compound, space group, case, functional, remark, result
dissociation of adsorbed H2 into 2 H adatoms on Mo(110) at a Cp coverage of 2.3 nm⁻², -, supercell area of 1.75 nm², r2SCAN+rVV10//rev-vdW-DF2, the same calculation in rev-vdW-DF2 missed its lab check on clean surfaces' barriers; the clean surface's value is doubtful; the clean surface's cell may differ in width, "TS energy shift, covered minus clean surface, gas-referenced -0.07 eV"
isolated neutral Cu–Y atom pair, -, "head-on impact, CM-frame energies, lowest electronic state obtained", scalar-relativistic ωB97M-V, not checked against measurements, distance of closest approach r0 at E = 1000 eV 0.602 Å; distance of closest approach r0 at E = 3000 eV 0.420 Å
clean (-111) face of ZrO2 in the monoclinic phase, -, "C atom (in C6H18N3Zr; bonded to 3 H and N; C-N 1.47 Å; one of 5 alike) of reacted Zr(NMe2)4 (split into C6H18N3Zr (on O and Zr) and C2H6N (on Zr)), coverage 0.75 × 10¹⁴ cm⁻²", r2SCAN+rVV10, other products may be lower, shortest C–H bond length 1.09 Å; longest C–H bond length 1.10 Å; z coordinate relative to the highest non-hydrogen atom of the slab without adsorbate 2.2 Å
4H-SiC (0001) surface with all dangling bonds capped by H, -, "reaction SiHCl(g) + H* → SiH2Cl* (insertion in a surface bond) at a surface Si atom, 0.98 nm² supercell", r2SCAN+rVV10, -, zero-point vibrational contribution to the activation energy out of the adsorbed precursor state 0.02 eV; ΔE_ZPE of the TS with respect to the separated reactants 0.04 eV; zero-point vibrational contribution to ΔE_ads in the pre-reaction state 0.02 eV; change in the product's energy relative to the separated reactants on including ZPE 0.09 eV
"amorphous SiO2 with a methylated surface, used as a model of SiOCH, having 2.8 Si-CH3 and 1.4 OH per square nanometer", -, "(2,4-dimethylpentadienyl)(ethylcyclopentadienyl)ruthenium adsorbed on a full inhibitor layer of acetic acid (bound by AcOH + OH* → C2H3O2* + H2O; 0.7 per nm²), surface cell area 1.45 nm²", transition-state theory on ωB97M-V//r2SCAN+rVV10, not checked against measurements; one patch of a glass that a learned potential made; the slab may have a lower form; with estimated vibrations, log10 k_des (k_des in s⁻¹) for desorption of the intact molecule at 150 °C 11.0; log10 k_des (k_des in s⁻¹) for desorption of the intact molecule at 250 °C 12.6
Ti(CH3CH(CH3)O) adsorbed on Si/Ti-terminated Ti5Si3(0001), -, -, r2SCAN+rVV10//rev-vdW-DF2, "the same calculation in rev-vdW-DF2 missed its lab check; run without spin, with rev-vdW-DF2's change with spin added; the program warned about an electronic state", "formation energy relative to Ti(s), CH4(g), H2O(g) and H2(g) -0.11 eV"
reaction Ru(chd)(CO)2* → Ru(chd)(CO)* + CO* on Ru(10-11), -, "chd: 1,3-cyclohexadiene", RPBE//rev-vdW-DF2, no saddle was found on the path, Ea along the proposed path (from the adsorbed reactant) 0.14 eV
polar-oriented Al0.25Ga0.75N with Si3N4 overlayers, -, mean line of the regular N atoms inside the amorphous Si3N4 in a stack, PBEsol ΔSCF on HSE06 geometries, one small model of the interface; includes this model's interface dipole, EB − ⟨EB⟩ for N 1s (average taken inside the Al0.25Ga0.75N) 0.14 eV
wurtzite CaO, -, stress-free, DFT-LDA, not checked against measurements; the wurtzite cell's phonons weren't tested, energy relative to the rock-salt phase 222.0 meV per formula unit
isolated slab with 8 metal-atom layers built from bulk ferroelectric Pca21 Hf0.5Zr0.5O2 in the (101) orientation, -, "polar axis c, Hf and Zr in alternate planes, at -1.5% biaxial strain, with 1 × (OH⁻ added on the positive face and H⁺ added on the negative face) per 36 Å² cell", r2SCAN+rVV10, not checked against measurements, bulk-referenced out-of-plane strain between cation planes 7 and 8 (labeled from the face with positive bound polarization charge) -9.4 %
InGaZnO4, P2/m, "nearest-neighbor Al_Ga–Vac_O pair, Ga and Zn ordered in rows, charge +2, C1 symmetry, local vibrational mode: the highest of 4, mainly a stretch of O-Al", r2SCAN meta-GGA, "its lab check passed, but had no case like this; the structure may be metastable in r2SCAN", harmonic isotopic shift on replacing ¹⁶O with ¹⁸O at a site 1.73 Å from the defect's Al -24.3 cm^-1
LiF(100) slab, -, "reaction LiBr* → Li vacancy + LiBr(g) at a top Li atom (originally bonded to 5 F), 1.18 nm² supercell", ωB97M-V//r2SCAN+rVV10, not checked against measurements, ΔE_des of the etch product 3.29 eV
interstitial H near the interface of SiO2 on Si0.5Ge0.5(001) strained to Si, -, "8.4 Å into the Si0.5Ge0.5 from interface 1, bonded to 1 Ge + 1 Si at charge +1, bonded to 1 Si at charge -1", r2SCAN meta-GGA, one site in one model; the same calculation in HSE06 missed its lab check, "Hubbard U of the defect level, U_eff, with q = 0 as the middle charge state -0.42 eV"
gas-phase EI fragmentation pathway CrOF + e⁻ → CrF + O⁺ + 2e⁻, -, -, B2GP-PLYP-D3(BJ)//ωB97X-D3(BJ), not checked against measurements; spin-contaminated, thermochemical onset at 0 K 18.51 eV
an isolated pair of neutral Rb and W atoms, -, "lowest electronic state found, positive if the W end is positive", scalar-relativistic r2SCAN, -, μ at 1.4 Å separation -0.57 D; μ at 1.5 Å separation -0.94 D; μ at 1.6 Å separation -1.43 D; μ at 1.8 Å separation -5.74 D; μ at 2 Å separation -6.01 D; μ at 2.2 Å separation -6.28 D
amorphous In-Ga-Zn oxide (In:Ga:Zn = 1:2:1), -, "In atom (bonded to 5 O at 2.06 to 2.53 Å), defect-free, quenched sample 2", r2SCAN meta-GGA, "such values missed their lab check, which had only other elements; a learned potential made the glass", C_Q (e²qQ/h) of ¹¹⁵In -213 MHz; electric-field-gradient (EFG) asymmetry η 0.81